DFT results

harmonic transition-state theory on RPBE//rev-vdW-DF2 run on reaction cyclo[CH2CH2CHCHCH]* → CpH* + H* on Al/Cu-terminated η2-CuAl(001) (axes b < c < a) finished: log10 of the forward rate constant in s⁻¹ (200 °C) = 1.9, log10 of the forward rate constant in s⁻¹ (300 °C) = 3.9, log10 of the forward rate constant in s⁻¹ (400 °C) = 5.3, log10 of the backward rate constant in s⁻¹ (300 °C, per site at unit coverages) = 4.4
DFT-PBEsol run on α-quartz SiO2(10-10) with 7.6 vicinal silanols per nm², band of the Si-O stretch of OH bonded to Si (mixed with the motion of the slab's own bonds; bend of OH bonded to Si; the 2nd highest in wavenumber of 3 such; 2 modes per cell) at the reacting site after the step O-H* + HfCl4 → O-HfCl3* + HCl, 1.3 nm² cell (remark: the product may have lower forms) finished: mean length of the stretching bonds = 1.638 Å
DFT-HSE06 run on monoclinic diarsenic triselenide (space group P21/c), rhodium at the arsenic position (RhAs), on the 4e site with 3 Se neighbours at a mean 2.42 Å finished: distance from the Rh atom to its nearest neighbour, Se (charge +2) = 2.38 Å, displacement of the Rh atom from the lattice site (charge +2) = 1.08 Å, distance from the Rh atom to its nearest neighbour, Se (charge 0) = 2.35 Å, displacement of the Rh atom from the lattice site (charge 0) = 0.50 Å, distance from the Rh atom to its nearest neighbour, Se (charge -1) = 2.45 Å, displacement of the Rh atom from the lattice site (charge -1) = 0.52 Å
r2SCAN ΔSCF on r2SCAN+rVV10 geometries run on bare a-InGaZnO4 surface, C atom (bonded to 3 H and C; one of 3 alike) of intact adsorbed dicobalt hexacarbonyl tert-butylacetylene, coverage 0.86 per nm² (remark: not checked against measurements; one small patch, and a learned potential made the glass) finished: core-level C 1s binding-energy shift (relative to C bonded to 3 H and C in gaseous CCTBA) = -0.20 eV, initial-state part of the C 1s shift (relative to C bonded to 3 H and C in gaseous CCTBA) = 0.46 eV
HISS run on ordered Hf0.5Zr0.5O2 (space group Pc), scandium at the hafnium position adjacent to an oxygen vacancy (ScHf–VO), on the O site with 2 Hf + 2 Zr neighbours at a mean 2.19 Å, net spin 1 μB at charge -2 and 0 μB at charge -3, in a metastable form at charge -3 (remark: the pair isn't bound at some charges; the host also self-traps holes; such values missed their lab check) finished: emission width at 0 K (hole capture at charge -3) = 0.49 eV
r2SCAN+rVV10 run on Si(100)-(2×1):H with one H bonded to each Si of every dimer, band of the wag of CH2 bonded to C and N (mixed with the umbrella of CH3 bonded to C; 5 modes per cell) at the reacting site after the step Si-H* + Hf(NEt2)4 → Si-Hf(NEt2)3* + HNEt2, 1.2 nm² cell (remark: the product may have lower forms) finished: harmonic wavenumber of the band's lowest mode = 1356 cm-1, harmonic wavenumber of the band's highest mode = 1399 cm-1
optB86b-vdW on r2SCAN geometries run on Mo3Si (trimolybdenum silicide) (space group Pm-3n), Ag_i diffusion (remark: not checked against measurements) finished: migration barrier (in all three dimensions) = 1.13 eV, solution energy at the highest saddle (against bulk Ag) = 8.83 eV, energy of the true interstitial above the lowest form, where it takes a host atom's site = 0.05 eV, migration barrier as a true interstitial, never resting on a host atom's site = 1.25 eV
HSE06 at r2SCAN's lattice run on α-quartz germanium(IV) oxide, nitrogen at the oxygen position adjacent to a hydrogen interstitial (N_O–H_i), charge 0, C1 symmetry, local vibrational mode: the 2nd highest of 3, a bend or wag of H across its bond to N finished: harmonic wavenumber = 1247 cm-1
HISS run on near-interface H interstitial in HfO2/Si(001), 0.2 Å into the Si from interface 1, the upper (001) face of Si against HfO2, bonded to 1 O at charge +1, bonded to 2 Hf at charge -1, Fermi level at the VBM of Si, against H2 molecules (remark: one site in one model; its rebonding leaves an atom further out short of a bond; not checked against measurements) finished: formation energy (charge 0) = 1.52 eV
RPBE//r2SCAN+rVV10 run on clean Si(001)-2×1, strained by +3.0% in its plane, neutral S atom on Si's site, 2.51 nm² cell (remark: r2SCAN+rVV10 missed its lab check; a bare dimer is flat rather than buckled in some state; includes a rearrangement of the surface; on this stretched face a flat dimer may be lower; the dopant has lost some of that site's bonds; the reference's carrier lies at the surface, so it depends on that one's depth) finished: segregation energy from the ninth atomic layer to the second atomic layer (negative if favourable) = -1.27 eV, segregation energy from the ninth atomic layer to the third atomic layer (between the dimer rows) (negative if favourable) = -0.21 eV, segregation energy from the ninth atomic layer to the fourth atomic layer (under a dimer row) (negative if favourable) = -1.88 eV
PBE0-D3(BJ)/SMD//B3LYP-D4 run on aqueous cleavage of the Si-Si bond of SiH(OSiH3)(SiH3)-SiH3 (a cluster model of silicon's native oxide) by acid hydrolysis with H3O⁺, 3 further explicit waters, etchant at 1 mol/L, direct path with no adduct (remark: this method missed its lab check; the change with temperature is unreliable; probably too high, as the hydronium must stay beside the bond) finished: log10 of the Eyring rate per bond in s⁻¹ (80 °C, 1 mol/L of etchant) = -12.7, log10 of the Eyring rate per bond in s⁻¹ (160 °C, 1 mol/L of etchant) = -9.9
rev-vdW-DF2 run on bond scission in SiClF* yielding SiF* + Cl* on Si-terminated HfSi(210) (axes chosen so that b < c < a) (remark: this method missed its lab check) finished: activation barrier from the adsorbed reactant = 0.18 eV